## reaction Ru(acac)3(g) + 7/3 BH3(g) → Ru(s) + 7/3 BH2OC(CH3)(CHC(CH3)(O))(g) + 4/3 C2H4(g) + 2/3 CO2(g) + 5/6 H2(g), acac: acetylacetonate
ωB97M(2) with measured sublimation enthalpies results
remark: the same calculation in ωB97M-V missed its lab check
enthalpy of reaction at 298 K: -4.18 eV

## reaction Ir(hfac)(CO)2(g) + HCOOH(g) → Ir(s) + 2 CF3CHO(g) + 4 CO(g) + 1/2 H2(g), hfac: hexafluoroacetylacetonate
ωB97M(2) with measured sublimation enthalpies results
remark: the same calculation in ωB97M-V missed its lab check
enthalpy of reaction at 298 K: 3.43 eV

## reaction 3 Al(N(CH3)2)3(g) + 2 NiCp(NO)(g) + 9/2 H2(g) → Ni2Al3(s) + 2 CpH(g) + 3 HN(CH3)2(g) + 6 CH3NCH2(g) + 2 NH3(g) + 2 H2O(g)
CCSD(T) with measured sublimation enthalpies and rev-vdW-DF2's formation energy of the solid results
enthalpy of reaction at 298 K: -0.13 eV

## reaction Sc(Me-amd)Cp2(g) + 3 AlH3(N(CH3)3)(g) → Al3Sc(s) + 30/11 CpH(g) + 24/11 N(CH3)3(g) + 31/11 HCN(g) + 89/11 H2(g), Me-amd: N,N'-dimethylacetamidinate
ωB97M-V with measured sublimation enthalpies and rev-vdW-DF2's formation energy of the solid results
remark: this method missed its lab check
enthalpy of reaction at 298 K: 8.23 eV